[r2SCAN+U] Fe2O(AsO4) [I41md]: volume = 12.2 Å³/atom
[r2SCAN meta-GGA] cubic Au3Cd4 [I-43d, No. 220]: volume = 20.5 Å³/atom
[r2SCAN+rVV10] tetragonal Fr4TlIBr4 [P4mm, No. 99]: volume = 40.1 Å³/atom
[r2SCAN+U] CdMnOF2 [I212121]: volume = 13.3 Å³/atom